compound & space group & system & theory & remark & result \\
\hline
free-standing rock-salt (Fm-3m) MgO(110) slab with 10 cation layers & - & 2×2 cell, with 1 × (O replaced by 2 Cl) on each face per 50 Å² cell & r²SCAN+rVV10 & not checked against measurements & percent change in the distance between cation planes 1 and 2 with respect to the bulk (counting inward from each surface and averaging the two) 18.3 %; percent change in the distance between cation planes 2 and 3 with respect to the bulk (counting inward from each surface and averaging the two) -0.8 %; percent change in the distance between cation planes 3 and 4 with respect to the bulk (counting inward from each surface and averaging the two) 1.0 %; percent change in the distance between cation planes 4 and 5 with respect to the bulk (counting inward from each surface and averaging the two) -0.3 %; percent change in the distance between cation planes 5 and 6 with respect to the bulk (counting inward from each surface and averaging the two) 0.3 % \\
isolated Ru atom adsorbed on Mo(110) covered by two pseudomorphic Pd overlayers & - & - & r²SCAN+rVV10 & this method missed its lab check on metal adatoms; the adatom is metastable, as it's lower once it enters or rearranges the surface; the adatom is partly embedded, or the surface buckles under it; probably depends on the cell's size; the added element's arrangement is assumed & atomic adsorption energy with respect to the isolated atom (negative means binding) -4.520 eV \\
clean Pt(111) surface & - & reaction SiMe3(NMe2) → C5H14NSi* + H* (by C-H scission; SiMe3(NMe2) = (dimethylamino)trimethylsilane), 1.07 nm² supercell, gas pressure 10 Pa & transition-state theory on optB88-vdW//r²SCAN+rVV10 & r2SCAN+rVV10 missed its lab check on sticking probabilities; its electronic state is in doubt & E_a(from adsorbed state, 250 °C) in the Arrhenius rate law 0.62 eV; log k (base 10, k in s⁻¹) for the surface reaction from the adsorbed state at 250 °C 5.6; log k_b (base 10, backward reaction, s⁻¹) at 250 °C 4.5; log10 of the reaction probability at 250 °C -1.1 \\
α-cristobalite SiO₂(101) with 4.9 single Si-OH groups per nm² & - & reaction O-Ru(C5H5)* + N2H4 → O-Ru(NHNH2)* + CpH (co-reactant's ligand exchange; following O-H* + RuCp2 → O-Ru(C5H5)* + CpH; the grafted Ru is bonded to one O and one OH of the surface), surface cell area 1.63 nm² & transition-state theory on rev-vdW-DF2//r²SCAN+rVV10 & r2SCAN+rVV10 missed its lab check on barriers; a spin crossing wasn't calculated; the products lie above the transition state & base-10 logarithm of the per-site rate (s⁻¹, per free site) of barrier crossing from the gas at 1 Torr and 400 °C 4.7; log10 of the rate coefficient in s⁻¹ for crossing the barrier out of the adsorbed state at 100 °C -0.2; log10 of the rate coefficient in s⁻¹ for crossing the barrier out of the adsorbed state at 200 °C 2.7; log10 of the rate coefficient in s⁻¹ for crossing the barrier out of the adsorbed state at 300 °C 4.6; log10 of the rate coefficient in s⁻¹ for crossing the barrier out of the adsorbed state at 400 °C 5.9 \\
β-silicon nitride & P6₃/m, hexagonal & Ag-for-Si substitution, spin state with total moment 4 μB for defect charge +1 and 3 μB for defect charge 0 & HISS + one-dimensional multiphonon theory with HSE06 coupling & the spin is unsure; a real capture probably passes through an excited state; such values missed their lab check badly, and real capture can be far faster & direct multiphonon hole capture cross-section at 300 K, charge state 0 3.1e-15 cm² \\
clean Ru(0001) surface & - & reaction Ru(dmbd)(CO)3 → C9H9O3Ru* + H* (by C-H scission; Ru(dmbd)(CO)3 = tricarbonyl(2,3-dimethylbutadiene)ruthenium) at a full inhibitor layer of ethanol (bound by EtOH → C2H5O* + ½ H2; 5.7 per nm²), less one molecule per cell,, 1.57 nm² surface unit cell & rev-vdW-DF2//r²SCAN+rVV10 & not checked against measurements; the inhibitors move aside, over an unknown barrier & reaction energy before product desorption, relative to the separated reactants 0.74 eV \\
model native oxide of Mo: a-MoO₃, 4.1 OH nm⁻² & - & inhibitor layer of butylphosphonic acid (bound by BuPO3H2 + OH* → PC4H10O3* + H2O), 1.46 nm² surface unit cell & r²SCAN+rVV10 & this method missed its lab check on layers' densities and losses; one patch of a glass that a learned potential made; sensitive to the site; some protons have moved & differential adsorption reaction energy per molecule, 0 → 0.7 molecules/nm² (negative = exothermic) -0.97 eV; differential adsorption reaction energy per molecule, 0.7 → 1.4 molecules/nm² (negative = exothermic) -0.80 eV; differential adsorption reaction energy per molecule, 1.4 → 2 molecules/nm² (negative = exothermic) -1.12 eV; differential adsorption reaction energy per molecule, 2 → 2.7 molecules/nm² (negative = exothermic) -0.22 eV; differential adsorption reaction energy per molecule, 2.7 → 3.4 molecules/nm² (negative = exothermic) -0.87 eV \\
hydrogen-terminated Si(001)-2×1 surface & - & reaction Si2H6(g) + H* → SiH3* + SiH4(g) (exchange with a surface group; the molecule's Si atom gives one of its own H atoms to the leaving group, and takes the surface's) at a surface Si atom, surface cell area 2.36 nm² & r²SCAN+rVV10 & - & d(Si-Si) of the new bond, product 2.34 Å; bond distance of the new Si-H bond in the product state 1.49 Å \\
Al(C₂H₅)₃Br* → Al(C₂H₅)₃* + Br* on the Al-terminated Al₃Ta(110) surface & - & - & rev-vdW-DF2 & the barrier may be too low, as DFT didn't follow the whole path & d(Al–Br) at the transition state for the bond being cleaved 3.46 Å; modulus of the imaginary harmonic frequency of the transition structure on a rigid slab 31 cm⁻¹; Bader charge on the adsorbate in the transition state (net) -0.88 e; ZPE correction to E_a,fwd 0.00 eV \\
gas-phase reaction InH2Br → InH2 + Br & - & - & ωB97M-V//PBE0-D3(BJ) & not checked against measurements & bond dissociation enthalpy at 298 K 353.2 kJ mol⁻¹; ΔG_r at 298 K and 1 bar 317 kJ mol⁻¹; ΔG_r at 500 K and 1 bar 292 kJ mol⁻¹; ΔG_r at 700 K and 1 bar 268 kJ mol⁻¹ \\
the reaction CNH* → NH* + C* on Cu(111) & - & - & rev-vdW-DF2 & this method missed its lab check & activation energy (E_a) relative to the adsorbed reactant state 2.65 eV \\
one O atom filling a monovacancy 1.5 Å beneath the W(100) surface & - & O moves off-site on relaxation & RPBE on rescaled rev-vdW-DF2 geometries & the same calculation in rev-vdW-DF2 missed its lab check on pure metals; metastable, as a structure with a displaced host atom lies over 1 eV lower & incorporation energy of O in place of W (vs. gaseous H₂O less H₂ for O, crystalline W for the removed atom) 1.10 eV; segregation energy relative to the equivalent site 4.6 Å below the surface (negative if this site is favored) -2.69 eV \\
gas-phase oxidative addition MoCp2 + CH4 → MoH(CH3)Cp2 & - & - & PBE0-D3(BJ)//ωB97X-D3(BJ) & the same calculation in ωB97M-V missed its lab check on transition metals' reaction enthalpies & enthalpy of reaction at 298 K -14.7 kJ mol⁻¹ \\
amorphous mixed oxide of indium, gallium and zinc in the atomic proportions 1:1:2 & - & O atom (bonded to 1 In, 1 Ga and 1 Zn; 2.81 Å from the defect) at an O vacancy (charge 0; the missing O was bonded to 1 In, 1 Ga and 2 Zn; nearest metals Zn at 1.8 Å, Ga at 2.1 Å, In at 2.5 Å, Zn at 2.6 Å and Zn at 2.9 Å) & DFT-r2SCAN & such values missed their lab check; a learned potential made the glass & ¹⁷O quadrupolar coupling constant C_Q 4.24 MHz; electric-field-gradient (EFG) asymmetry η 0.38 \\
clean Co(0001) surface & - & reaction [C5H14NSi]* + CoCp2 → C5H5* + [C5H14NSi]Co(C5H5)* (CoCp2 = bis(cyclopentadienyl)cobalt) at a full inhibitor layer of (dimethylamino)trimethylsilane (bound by SiMe3(NMe2) → SiC5H14N* + ½ H2; 2.0 per nm²), 1.47 nm² supercell, gas pressure 10 Pa & transition-state theory on r²SCAN+rVV10 & not checked against measurements; from a constrained structure, not a true saddle; with estimated vibrations & lg(A/s⁻¹) for the forward reaction of the adsorbed reactant, T = 250 °C 11.2; log k (base 10, k in s⁻¹) for the surface reaction from the adsorbed state at 250 °C -12.5 \\
an O vacancy near the interface of amorphous Al2O3 on amorphous InGaZn4O7 & - & 0.7 Å into the amorphous Al2O3 from interface 1, at a site bonded to 2 Al + 1 Zn, Fermi level at the VBM of amorphous InGaZn4O7, against O2 molecules & DFT-HSE06 & one site in one model; includes a wider rearrangement of the stack; not checked against measurements & ΔE_f, charge state +1 3.10 eV; ΔE_f, charge state 0 5.58 eV \\
the reaction CH3NCHC(CH2)OH* → CH3NCHC(CH2)O* + H* on Ni-terminated δ-Ni2Si(100) (axes b < a < c) & - & - & harmonic transition-state theory on RPBE//rev-vdW-DF2 & - & log10(k_1/s⁻¹), forward step, T = 200 °C 3.4; log10(k_1/s⁻¹), forward step, T = 300 °C 5.0; log10(k_1/s⁻¹), forward step, T = 400 °C 6.1; log10 of the reverse rate constant in s⁻¹ at 300 °C, per site at unit coverages 5.0; log10 of the probability of reaction per surface impingement from the gas at 300 °C -6.9 \\
the reaction MoO2Cl2* + Si* → MoO2Cl* + SiCl* on Si-terminated tetragonal MoSi2(112) & - & - & harmonic transition-state theory on optB88-vdW//rev-vdW-DF2 & the same calculation in rev-vdW-DF2 missed its lab check on barriers; the surface itself rearranges & log10 k_fwd (s⁻¹ per site, unit coverages) at 200 °C 6.0; log10 k_fwd (s⁻¹ per site, unit coverages) at 300 °C 7.2; log10 k_fwd (s⁻¹ per site, unit coverages) at 400 °C 8.1; log10 of the reverse rate constant in s⁻¹ at 300 °C, per site at unit coverages 3.6 \\
dissociation of adsorbed AlFI₂ into adsorbed AlI₂ and F on the Al/Ni-terminated NiAl(110) surface & - & - & r²SCAN+rVV10//rev-vdW-DF2 & the same calculation in rev-vdW-DF2 missed its lab check; a bond is so stretched that an adsorbate may be little more than its pieces & activation energy (E_a) relative to the adsorbed reactant state 1.08 eV \\
cation-codoped polar orthorhombic Hf₀.₅Zr₀.₅O₂ containing Y (6.25% of cation sites) and Ta (6.25% of cation sites) & - & fully relaxed Hf₁₄Zr₁₄Y₂Ta₂O₆₄ supercell, one special quasi-random structure & r²SCAN+rVV10 & - & effective CN of Ta 6.6; mean bond length of tantalum atoms 2.046 Å; effective CN of O 3.4; mean bond length of oxygen atoms 2.135 Å \\
TiO₂:La (rutile, 2 La_Ti + 1 V_O in 8 f.u.) & - & lowest-energy config. found, film: (001), biaxial strain: -2%, SG P1, axes: ideal rutile with a ≤ b, single domain, const. strain, T = 0 K & DFT (LDA) & the same calculation in r2SCAN+rVV10 missed its lab check; the rutile cell is partly reconstructed; undoped rutile TiO2 comes out much too soft & relative permittivity normal to the film between −1 and +1 MV/cm 24.0; out-of-plane induced polarization at 1 MV/cm (stiffer sense) 2.03 μC cm⁻²; out-of-plane energy storage density at 1 MV/cm (stiffer polarity) 1.01 J/cm³ \\
a-La₂O₃ & - & reaction La-O + HF → La-F + H-O of one molecule with one La-O bond, single site chosen for a low-energy TS and product: bond length 2.39 Å, La under attack bound to 6 O, departing O bound to 3 La with angles of 105° and 106° to that bond & PBE0-D3(BJ) on r²SCAN+rVV10 geometries & the same calculation in r2SCAN+rVV10 missed its lab check on reaction energies; a learned potential made the glass; other bonds change too; the search is unsure in glasses with a metal; the molecule falls apart with no barrier; the attacked bond doesn't fully break & reaction energy relative to the gas-phase molecule and the pristine glass (negative = exothermic) -3.13 eV \\
clean a-InGaZnO₄ slab & - & N atom (bonded to 2 C, and to Zn of the surface) of intact adsorbed pyridine, adsorption density 0.86 nm⁻² & r²SCAN on r²SCAN+rVV10 geometries & one small patch, and a learned potential made the glass & N Bader charge (ground state) -1.35 e; Q_Bader of N (final state, incl. core-hole charge) -1.22 e; extra electrons in the adsorbate's Bader volumes with the core hole relative to the ground state (overestimate of charge transfer) 0.19 \\
aqueous [NbOF5]²⁻ & - & octahedral, singlet & ωB97M-V/SMD//B3LYP-D4 with no outer waters & - & lowest Nb–F bond order (Wiberg) 0.39; Nb–F Wiberg bond index (highest value) 0.59; Nb–oxo bond order (Wiberg) 1.67 \\
B-tantala & C2/c, monoclinic & B in an interstitial position & r²SCAN with HSE06 band edges + a polaron self-interaction correction & a lower state may be missing; such peaks were too low in GaN & emission maximum assuming radiative hole capture by a center of charge +2 3.14 eV \\
electron-induced loss of a singly charged bromine cation from gas-phase SiH₂FBr leaving neutral SiH₂F and 2 free electrons & - & - & B2GP-PLYP-D3(BJ)//ωB97X-D3(BJ) & not checked against measurements & thermochemical threshold at 0 K 15.75 eV \\
CdI2-type iridium ditelluride & - & geometry optimized at the r²SCAN level & LAK + Boltzmann transport with a constant mean free path & not checked against measurements; without dispersion, so weakly bound layers or chains may lie too far apart & relative resistivity change in a transverse magnetic field (orbital effect, averaged over three axes, B times mean free path of 100 T nm) 0.72 %; relative resistivity change in a transverse magnetic field (orbital effect, averaged over three axes, B times mean free path of 1000 T nm) 24 %; three-axis-averaged longitudinal orbital magnetoresistance at Bλ = 100 T·nm 0.61 %; three-axis-averaged longitudinal orbital magnetoresistance at Bλ = 1000 T·nm 27 % \\
alpha-aluminum oxide & R-3c, rhombohedral & interstitial P diffusion, path: the lowest for long-range travel, charge -1 & DFT-r2SCAN & not checked against measurements & diffusion barrier 1.24 eV \\
O atom loss from gaseous VO(NH₂) to form V(NH₂) & - & - & PBE0-D3(BJ)//ωB97X-D3(BJ) & not checked against measurements & bond dissociation energy D_0 5.97 eV \\
HfF4(100) & - & top Hf atom (originally bonded to 6 F) carrying 2 I (the surface has 2 F fewer), 1.52 nm² cell & r²SCAN+rVV10 & a state may be metastable & Bader atomic charge of Hf 2.67 e; total Bader charge on the ligands -1.00 e; displacement of the Hf atom toward the vacuum 0.00 Å; shortest Hf–surface bond length 2.07 Å; residual coordination number of the Hf atom to the surface 5 \\
diamond(100)(2×1) + 11.9 H/nm², adsorbed on the bare symmetric-dimer surface & - & reaction 1/2 H2(g) → H(surface), surface unit cell of 1.01 nm² & rev-vdW-DF2//r²SCAN+rVV10 & r2SCAN+rVV10 missed its lab check on metals; r2SCAN+rVV10's magnetism here may be an artefact & mean ΔE_rxn from zero up to this coverage -1.90 eV; mean energy of reaction for raising the coverage from 7.9 per nm² to this value -1.83 eV \\
cubic Laves phase ScIr₂ & - & geometry optimized at the r²SCAN level & r²SCAN with spin–orbit coupling + Boltzmann transport with a constant mean free path & not checked against measurements; the lattice has imaginary phonons at 295 K in one or more functionals & relative resistivity change in a transverse magnetic field (orbital effect, averaged over three axes, B times mean free path of 100 T nm) 2.1 %; relative resistivity change in a transverse magnetic field (orbital effect, averaged over three axes, B times mean free path of 1000 T nm) 59 %; three-axis-averaged longitudinal orbital magnetoresistance at Bλ = 100 T·nm 0.52 %; three-axis-averaged longitudinal orbital magnetoresistance at Bλ = 1000 T·nm 9.5 % \\